Calculated properties

Compound & Symmetry & Case & Functional & Remark & γ_surf [J/m2] \\
\hline
TiNb2Cu & P4mm & (110) surface, 9.2 Å film & optB88-vdW & doubtful: it includes the strain energy of another functional's geometry & 2.20 \\
cubic SrPtIn & P2₁3 & (001) surface plane, d_slab = 10.5 Å & r2SCAN+SOC & doubtful: it includes the strain energy of another functional's geometry & 0.81 \\
tetragonal Sc₂HfIr₃ & P4/mmm & (101) surface plane, d_slab = 11.9 Å & DFT (r2SCAN) & - & 2.29 \\
NaCa3Bi2H & Immm & (010) surface, 9.4 Å film & DFT (r2SCAN) & - & 0.69 \\
monoclinic Zr₂Ta₃Si₄ & P2₁/c & (010) surface plane, d_slab = 3.4 Å & vdW-DF3-opt1 & doubtful: it includes the strain energy of another functional's geometry & 2.69 \\
Hf3TaRh2 & P4/mmm & (110) surface, 6.9 Å film & r2SCAN+SOC & doubtful: it includes the strain energy of another functional's geometry & 2.04 \\
tetragonal Co₄Zn & I4/m & (101) surface plane, d_slab = 8.9 Å & MACE-MPA-0 (machine-learned potential) & - & 2.24 \\
trigonal ordered Cd₀.₇₅Zn₀.₂₅S₀.₅Te₀.₅ & P3m1 & (112̄0) surface plane, d_slab = 8.5 Å & MACE-MPA-0+D3(BJ) (machine-learned potential) & - & 0.34 \\
trigonal La₃N₂S & P3̄m1 & (112̄0) surface plane, d_slab = 7.6 Å & optB88-vdW & doubtful: it includes the strain energy of another functional's geometry & 1.29 \\
monoclinic Cu₂CdSiS₃Se & Cm & (010) surface plane, d_slab = 11.6 Å & HISS & doubtful: it includes the strain energy of another functional's geometry & 0.56 \\
tetragonal RhPd₈ & I4/mmm & (110) surface plane, d_slab = 5.8 Å & r2SCAN+SOC & doubtful: it includes the strain energy of another functional's geometry & 1.71 \\
Sn2Ge3C & Imm2 & (100) surface, 7.8 Å film & DFT-LDA & - & 0.78 \\
BaScCuTe3 & P21/m & (010) surface, 8.5 Å film & AM05 & doubtful: it includes the strain energy of another functional's geometry & 0.44 \\
Mg3Sc4Al & P4/mmm & (110) surface, 7.4 Å film & PET-MAD-S 1.6 (machine-learned potential) & - & 1.22 \\
V6Mo2Mn & C2/m & (001) surface, 12.6 Å film & MACE-MPA-0 (machine-learned potential) & - & 3.22 \\
tetragonal BaPdGeSi₂ & I4mm & (100) surface plane, d_slab = 8.8 Å & hybrid DFT (HSE06) & doubtful: it includes the strain energy of another functional's geometry & 0.78 \\
YAu8Al2 & C2/m & (110) surface, 8.1 Å film & DFT (r2SCAN) & - & 0.94 \\
rhombohedral ZnInAsTe & R3m & (112̄0) surface plane, d_slab = 10.7 Å & DFT-LDA & doubtful: it includes the strain energy of another functional's geometry & 0.58 \\
monoclinic AgZn₄ & C2/m & (110) surface plane, d_slab = 10.5 Å & DFT (r2SCAN) & - & 0.83 \\
CdHgSeTe & Pmc21 & (110) surface, 7.7 Å film & MACE-MPA-0 (machine-learned potential) & - & 0.12 \\
orthorhombic Ru₃Ir & Pmmn & (100) surface plane, d_slab = 8.5 Å & DFT (PBEsol) & - & 3.02 \\
tetragonal CsCdAs & P4/nmm & (100) surface plane, d_slab = 13.8 Å & r2SCAN+rVV10 & - & 0.49 \\
tetragonal KNaEuNbO₅ & P4/nmm & (100) surface plane, d_slab = 5.6 Å & DFT (PBEsol) & - & 0.74 \\
tetragonal PdAl₄Si & I4₁/amd & (110) surface plane, d_slab = 8.4 Å & hybrid DFT (HSE06) & doubtful: it includes the strain energy of another functional's geometry & 1.14 \\